Task: estimate the r2SCAN result for Ta3Ru4Cu (space group Im-3m).
Answer: formation energy -0.3 eV atom⁻¹

Q: What does r2SCAN give for Zr2CuGeSi3 (space group Cmcm)?
A: The formation energy is -0.6 eV atom⁻¹.